| Compound | Symmetry | Theory | Remark | Highest zone-center phonon frequency [cm-1] |
|---|---|---|---|---|
| Pt3Ag7 | #25 | PBEsol | without LO-TO splitting | 187 |
| Ra2GeO4 | I4/mmm | PET-MAD-S 1.6 (machine-learned potential) | without LO-TO splitting | 465 |
| Pd3In2Sb | #63 | PET-OMat-S (machine-learned potential) | without LO-TO splitting | 207 |
| Fe2Pd5 | #15 | PBEsol | without LO-TO splitting | 239 |
| MnNi5Zn6 | #71 | r2SCAN | without LO-TO splitting | 265 |
| SrAgCu | #187 | PET-OMAD-S (machine-learned potential) | without LO-TO splitting | 171 |
| Mg2Zn2Al | #127 | PET-OMAD-S (machine-learned potential) | without LO-TO splitting | 270 |
| FeCo4Pt | #191 | r2SCAN | without LO-TO splitting | 288 |
| LaCu2P2 | #164 | PBEsol | without LO-TO splitting | 324 |
| NbRhPtCu | I-4m2 | PBEsol | without LO-TO splitting | 208 |
| Fe6Co | #139 | EAM (force field) | without LO-TO splitting | 279 |
| SrY2S3 | #164 | SevenNet-l3i5 (machine-learned potential) | without LO-TO splitting | 277 |